Computed values

Li5PS (P4/mmm), +1.6% uniaxial strain along [001], other dimensions held
functional: GGA-PBEsol
remark: without LO-TO splitting
highest-frequency Γ mode without LO–TO splitting: 474 cm⁻¹

Sr₂MnO₂Cl₂ (I4/mmm, No. 139), -0.8% strain applied along the [001] axis
functional: r²SCAN
average Poisson strain: 0.119 %